{"compound": "CaRh6As4", "space_group": "P-6m2", "system": "relaxed using the r2SCAN functional", "method": "HSE06 + Boltzmann transport with a constant relaxation time", "remark": "the same calculation in r2SCAN missed its lab check on Hall coefficients for a constant mean free path", "ordinary Hall coefficient R_0 at 295 K in a weak field parallel to a (negative for electron-like carriers) [×10⁻¹⁰ m³/C]": -2.16, "low-field ordinary R_H (295 K, H ∥ c) [×10⁻¹⁰ m³/C]": 1.09, "orientationally averaged weak-field ordinary Hall coefficient at 295 K [×10⁻¹⁰ m³/C]": -1.08}
{"compound": "Chevrel-phase Mo3Se4", "system": "relaxed using the r2SCAN functional", "method": "HSE06 + Boltzmann transport with a constant mean free path", "remark": "the same calculation in r2SCAN missed its lab check; this method found a gap on its coarse mesh, which may be false", "ordinary Hall coefficient R_0 at 295 K in a weak field parallel to a (negative for electron-like carriers) [×10⁻¹⁰ m³/C]": 2.62, "low-field ordinary R_H (295 K, H ∥ c) [×10⁻¹⁰ m³/C]": 74.2, "orientationally averaged weak-field ordinary Hall coefficient at 295 K [×10⁻¹⁰ m³/C]": 26.5}
{"compound": "Ca4Ni4Ge3", "space_group": "Cmcm", "system": "relaxed using the r2SCAN functional, a the shortest axis and c the longest", "method": "PBEsol + Boltzmann transport with a constant mean free path", "remark": "the same calculation in r2SCAN missed its lab check; so anisotropic that a polycrystal's value can lie far from the mean", "ordinary Hall coefficient R_0 at 295 K in a weak field parallel to a (negative for electron-like carriers) [×10⁻¹⁰ m³/C]": -21.5, "ordinary Hall effect (OHE) coefficient in a weak b-axis magnetic field at 295 K (negative for electrons) [×10⁻¹⁰ m³/C]": 0.304, "low-field ordinary R_H (295 K, H ∥ c) [×10⁻¹⁰ m³/C]": 6.38, "orientationally averaged weak-field ordinary Hall coefficient at 295 K [×10⁻¹⁰ m³/C]": -4.93}
{"compound": "rock-salt ScS", "method": "r²SCAN + Boltzmann transport with electron-phonon scattering", "remark": "this method missed its lab check on Hall coefficients for a constant mean free path", "295 K ordinary Hall coeff. (low field, − for electrons, + for holes) [×10⁻¹⁰ m³/C]": -1.51, "phonon-limited μ_H(295 K) [cm2/V·s]": 4.6}
{"compound": "Sr2Rh", "space_group": "Fm-3m", "system": "relaxed using the r2SCAN functional", "method": "PBEsol + Boltzmann transport with a constant relaxation time", "remark": "the same calculation in r2SCAN missed its lab check on Hall coefficients for a constant mean free path; the lattice has imaginary phonons at 295 K in one or more functionals", "295 K ordinary Hall coeff. (low field, − for electrons, + for holes) [×10⁻¹⁰ m³/C]": -2.74}
{"compound": "LuNiSn", "space_group": "Pnma", "system": "r2SCAN structure, axes b < a < c", "method": "LAK + Boltzmann transport with a constant relaxation time", "remark": "the same calculation in r2SCAN missed its lab check on Hall coefficients for a constant mean free path", "ordinary Hall coefficient R_0 at 295 K in a weak field parallel to a (negative for electron-like carriers) [×10⁻¹⁰ m³/C]": 6.64, "ordinary Hall effect (OHE) coefficient in a weak b-axis magnetic field at 295 K (negative for electrons) [×10⁻¹⁰ m³/C]": -0.017, "low-field ordinary R_H (295 K, H ∥ c) [×10⁻¹⁰ m³/C]": 3.04, "orientationally averaged weak-field ordinary Hall coefficient at 295 K [×10⁻¹⁰ m³/C]": 3.22}
{"compound": "HgPt2Se3", "space_group": "P-3m1", "system": "relaxed using the r2SCAN functional", "method": "PBEsol + Boltzmann transport with a constant mean free path", "remark": "the same calculation in r2SCAN missed its lab check", "ordinary Hall coefficient R_0 at 295 K in a weak field parallel to a (negative for electron-like carriers) [×10⁻¹⁰ m³/C]": -16.7, "low-field ordinary R_H (295 K, H ∥ c) [×10⁻¹⁰ m³/C]": -21.6, "orientationally averaged weak-field ordinary Hall coefficient at 295 K [×10⁻¹⁰ m³/C]": -18.3}
{"compound": "Zr7As4", "space_group": "C2/m", "system": "crystal structure from r²SCAN, cell edges b, c, a in order of increasing length", "method": "PBEsol + Boltzmann transport with a constant mean free path", "remark": "the same calculation in r2SCAN missed its lab check; a component's sign depends on the scattering that is assumed; so anisotropic that a polycrystal's value can lie far from the mean", "orientationally averaged weak-field ordinary Hall coefficient at 295 K [×10⁻¹⁰ m³/C]": 0.307}
{"compound": "LaTe3", "space_group": "Cmcm", "system": "relaxed using the r2SCAN functional, a the shortest axis and b the longest", "method": "r²SCAN with spin–orbit coupling + Boltzmann transport with a constant relaxation time", "remark": "the same calculation in r2SCAN missed its lab check on Hall coefficients for a constant mean free path; without dispersion, so weakly bound layers or chains may lie too far apart; may not be converged; so anisotropic that a polycrystal's value can lie far from the mean; numerically unsure, as it hardly conducts in one direction", "ordinary Hall coefficient R_0 at 295 K in a weak field parallel to a (negative for electron-like carriers) [×10⁻¹⁰ m³/C]": -16.5, "ordinary Hall effect (OHE) coefficient in a weak b-axis magnetic field at 295 K (negative for electrons) [×10⁻¹⁰ m³/C]": 0.448, "low-field ordinary R_H (295 K, H ∥ c) [×10⁻¹⁰ m³/C]": -16.2, "orientationally averaged weak-field ordinary Hall coefficient at 295 K [×10⁻¹⁰ m³/C]": -10.7}
{"compound": "Cu3Au-type ZrIr3", "system": "relaxed using the r2SCAN functional", "method": "HSE06 + Boltzmann transport with a constant relaxation time", "remark": "the same calculation in r2SCAN missed its lab check on Hall coefficients for a constant mean free path", "295 K ordinary Hall coeff. (low field, − for electrons, + for holes) [×10⁻¹⁰ m³/C]": 3.17}
{"compound": "B2 HfRu", "space_group": "Pm-3m", "method": "PBEsol + Boltzmann transport with electron-phonon scattering", "remark": "the same calculation in r2SCAN missed its lab check on Hall coefficients for a constant mean free path", "295 K ordinary Hall coeff. (low field, − for electrons, + for holes) [×10⁻¹⁰ m³/C]": 11.6, "phonon-limited μ_H(295 K) [cm2/V·s]": 220}
{"compound": "Ba3Hg10In", "space_group": "Immm", "system": "relaxed using the r2SCAN functional, a the shortest axis and c the longest", "method": "r²SCAN + Boltzmann transport with a constant mean free path", "remark": "this method missed its lab check; a component's sign depends on the scattering that is assumed; the bands' parts of the mean Hall coefficient nearly cancel, so unequal scattering could change even its sign", "ordinary Hall coefficient R_0 at 295 K in a weak field parallel to a (negative for electron-like carriers) [×10⁻¹⁰ m³/C]": 1.41, "ordinary Hall effect (OHE) coefficient in a weak b-axis magnetic field at 295 K (negative for electrons) [×10⁻¹⁰ m³/C]": 0.120, "low-field ordinary R_H (295 K, H ∥ c) [×10⁻¹⁰ m³/C]": -3.23, "orientationally averaged weak-field ordinary Hall coefficient at 295 K [×10⁻¹⁰ m³/C]": -0.567}
{"compound": "YPdGa", "space_group": "Pnma", "system": "r²SCAN geometry, b < a < c setting", "method": "r²SCAN + Boltzmann transport with a constant relaxation time", "remark": "this method missed its lab check on Hall coefficients for a constant mean free path", "ordinary Hall coefficient R_0 at 295 K in a weak field parallel to a (negative for electron-like carriers) [×10⁻¹⁰ m³/C]": -1.24, "ordinary Hall effect (OHE) coefficient in a weak b-axis magnetic field at 295 K (negative for electrons) [×10⁻¹⁰ m³/C]": -3.34, "low-field ordinary R_H (295 K, H ∥ c) [×10⁻¹⁰ m³/C]": -0.568, "orientationally averaged weak-field ordinary Hall coefficient at 295 K [×10⁻¹⁰ m³/C]": -1.72}
{"compound": "rutile PtO2", "system": "relaxed using the r2SCAN functional", "method": "LAK + Boltzmann transport with a constant mean free path", "remark": "the same calculation in r2SCAN missed its lab check; it has a gap, or nearly one, in some functional, so may be no metal; the lattice has imaginary phonons at 295 K in one or more functionals; a component's sign depends on the scattering that is assumed", "ordinary Hall coefficient R_0 at 295 K in a weak field parallel to a (negative for electron-like carriers) [×10⁻¹⁰ m³/C]": -42.1, "low-field ordinary R_H (295 K, H ∥ c) [×10⁻¹⁰ m³/C]": 1.50, "orientationally averaged weak-field ordinary Hall coefficient at 295 K [×10⁻¹⁰ m³/C]": -27.6}
{"compound": "BaAu2In2", "space_group": "Pnma", "system": "r²SCAN geometry, b < a < c setting", "method": "r²SCAN with spin–orbit coupling + Boltzmann transport with a constant mean free path", "remark": "the same calculation in r2SCAN missed its lab check; so anisotropic that a polycrystal's value can lie far from the mean", "ordinary Hall coefficient R_0 at 295 K in a weak field parallel to a (negative for electron-like carriers) [×10⁻¹⁰ m³/C]": -0.528, "ordinary Hall effect (OHE) coefficient in a weak b-axis magnetic field at 295 K (negative for electrons) [×10⁻¹⁰ m³/C]": 6.75, "low-field ordinary R_H (295 K, H ∥ c) [×10⁻¹⁰ m³/C]": 2.05, "orientationally averaged weak-field ordinary Hall coefficient at 295 K [×10⁻¹⁰ m³/C]": 2.76}
{"compound": "MgZn2-type KAg2", "system": "relaxed using the r2SCAN functional", "method": "LAK + Boltzmann transport with a constant mean free path", "remark": "the same calculation in r2SCAN missed its lab check", "ordinary Hall coefficient R_0 at 295 K in a weak field parallel to a (negative for electron-like carriers) [×10⁻¹⁰ m³/C]": -0.955, "low-field ordinary R_H (295 K, H ∥ c) [×10⁻¹⁰ m³/C]": -4.42, "orientationally averaged weak-field ordinary Hall coefficient at 295 K [×10⁻¹⁰ m³/C]": -2.11}